{"formula": "Bi₃Sb", "sg": "R3m, no. 160", "xc": "rev-vdW-DF2", "computed band gap [eV]": 0.0}
{"formula": "Ta₂Rh₅Ge", "sg": "P4/mmm, no. 123", "xc": "r2SCAN", "ρ_calc [g/cc]": 13.46, "decomposition energy ΔEd (compound minus competing phases) [meV per atom]": 73, "cohesive energy (E_coh) [eV atom⁻¹]": 6.43, "electronic DOS g(EF) [per eV per atom]": 0.58}
{"formula": "Sr4Cu2O7", "sg": "P21/c", "case": "neutral O vacancy", "xc": "r2SCAN", "change in net magnetic moment per vacancy [μ_B]": 0.00}
{"formula": "HfTiC2", "sg": "R-3m", "case": "(10-14) surface", "xc": "RPBE", "adsorption energy of intact N₂ (RPBE) [eV]": -0.11}
{"formula": "ordered MgPbAs₁.₅P₀.₅ (100)", "sg": "C2, no. 5", "xc": "r2SCAN+rVV10", "surface energy per unit area [J m-2]": 0.6}
{"formula": "TaNb₂Ru₃", "sg": "Pmma, no. 51", "xc": "r2SCAN", "magnetic moment per atom [Bohr magnetons per atom]": 0.0}
{"formula": "Ti₂TaAlC₂ (20-21)", "sg": "P6₃/mmc, no. 194", "xc": "r2SCAN", "surface energy per unit area [J m-2]": 2.3}
{"formula": "tetragonal Fe₃B (110)", "sg": "I-4, no. 82", "case": "slab: large", "xc": "learned potential, on a structure that it relaxed and DFT didn't", "ΔE_H* (MLFF energy and relaxation, not DFT-relaxed) [eV]": -0.47, "ΔE_S* (MLFF energy and relaxation, not DFT-relaxed) [eV]": -2.00, "E_ads(H) − E_ads(S) from an MLIP (MLIP-relaxed structure, no DFT relaxation) [eV]": 1.53}
{"formula": "SbTe", "sg": "Fm-3m", "xc": "r2SCAN+rVV10", "ρ_calc [g/cc]": 6.73, "decomposition energy ΔEd (compound minus competing phases) [meV per atom]": 139, "cohesive energy (E_coh) [eV atom⁻¹]": 2.62, "electronic DOS g(EF) [per eV per atom]": 0.59}
{"formula": "ThOs4B4", "sg": "P42/n", "xc": "r2SCAN", "minimum anti-site pair energy [eV]": 3.69}
{"formula": "ScNbN₂", "sg": "P6₃/mmc, no. 194", "case": "reaction: release_N2", "xc": "the RPA on a reaction (on r2SCAN's orbitals)", "energy required to liberate one N₂ molecule at the RPA level [eV per molecule]": 5.65}
{"formula": "Ti₂ZnAl (110)", "sg": "P4/mmm, no. 123", "xc": "PBEsol", "work function φ [eV]": 4.0}
{"formula": "scheelite SrWO₄ (001)", "sg": "I4₁/a, no. 88", "xc": "the study of adsorption in HSE06 (starting from r2SCAN's structures)", "energy of adsorption of CO from the Heyd–Scuseria–Ernzerhof (HSE06) functional [eV]": -0.21, "energy of adsorption of H₂O from the Heyd–Scuseria–Ernzerhof (HSE06) functional [eV]": -0.68, "HSE06 adsorption energy difference (CO minus H₂O) [eV]": 0.47}
{"formula": "OsSi₂ (110)", "sg": "Cmce, no. 64", "xc": "r2SCAN", "surface energy per unit area [J m-2]": 1.7}
{"formula": "KZnAs", "sg": "P4/nmm, no. 129", "xc": "r2SCAN", "ρ_calc [g/cc]": 4.10, "decomposition energy ΔEd (compound minus competing phases) [meV per atom]": 41, "cohesive energy (E_coh) [eV atom⁻¹]": 2.30}
{"formula": "AgCuHgSnTe₄ (101)", "sg": "I-4, no. 82", "xc": "r2SCAN+rVV10", "surface energy per unit area [J m-2]": 0.4}
{"formula": "Sc₂GeO₅", "sg": "C2/c, no. 15", "xc": "the study of doping limits (r2SCAN, against HSE06's band edges)", "Fermi-level limit for hole doping, measured upward from the top of the valence band [eV]": 1.86, "n-type pinning energy below the CBM [eV]": 1.85}
{"formula": "HgCd₅O₆", "sg": "C2/m, no. 12", "xc": "HSE06", "remark": "or more", "smallest HSE06 direct gap between the first and second conduction bands near the band edge [eV]": 3, "minimum vertical separation between the two lowest conduction bands near the CBM (HSE06, up to 5 eV) [eV]": 5.00}
{"formula": "Ni₃B (111)", "sg": "Pnma, no. 62", "case": "NSP calculation", "xc": "r2SCAN", "surface energy per unit area [J m-2]": 2.6}
{"formula": "ordered AlSb₀.₂₅As₀.₇₅", "sg": "P-43m, no. 215", "xc": "DD-r2SCANH with spin-orbit coupling", "bandgap difference (lowest direct − fundamental, DD-r2SCANH) [eV]": 0.00}
{"formula": "alpha-BeSO₄", "case": "atoms: as cut", "xc": "G₀W₀@r2SCAN", "computed Eg (G0W0) [eV]": 11.17}
{"formula": "Rb₂MnV₂O₇", "sg": "P4₂/mnm, no. 136", "xc": "r2SCAN+U", "magnetic moment per atom [Bohr magnetons per atom]": 0.0}
{"formula": "ZnSiAsP", "sg": "Cc", "xc": "G₀W₀@r2SCAN (with r2SCAN's spin-orbit coupling added)", "computed spin-orbit-corrected G0W0 minimum direct gap [eV]": 1.95, "computed energy difference between the lowest direct and fundamental quasiparticle gaps (G₀W₀ including spin–orbit coupling) [eV]": 0.00}
{"formula": "Ag₃BiTe₄", "sg": "P-1, no. 2", "xc": "r2SCAN+rVV10", "modulus of rigidity (G) [GPa]": 17, "tensile modulus [GPa]": 46}
{"formula": "Ti₅Nb₂O₁₄", "sg": "Cmmm, no. 65", "case": "neutral O vacancy", "xc": "r2SCAN", "change in net magnetic moment per vacancy [μ_B]": 2.73}
{"formula": "Ti3P-type Nb3Si", "sg": "P42/n", "case": "(120) surface", "xc": "r2SCAN", "surface energy per unit area [J m-2]": 2.5}
{"formula": "Rh₈Zn₅B₄ (100)", "sg": "Cmmm, no. 65", "xc": "r2SCAN", "surface energy per unit area [J m-2]": 1.9}
{"formula": "ordered Ag₂Te₀.₅S₂.₅", "sg": "P-1, no. 2", "xc": "r2SCAN+rVV10", "computed band gap [eV]": 0.8}
{"formula": "Fe₈Ni", "sg": "I4/mmm, no. 139", "xc": "r2SCAN", "modulus of rigidity (G) [GPa]": 82, "tensile modulus [GPa]": 213}
{"formula": "Mg₅CdO₆ (131)", "sg": "C2/m, no. 12", "xc": "r2SCAN", "ionization potential [eV]": 5.1}
{"formula": "Ba2Sn3S8", "sg": "C2/m", "xc": "the study of doping limits (r2SCAN, against HSE06's band edges)", "n-type pinning energy below the CBM [eV]": -0.16}
{"formula": "ordered CaSn₀.₅Ge₀.₅SiO₅", "sg": "P-1, no. 2", "xc": "HSE06", "computed band gap [eV]": 5.5}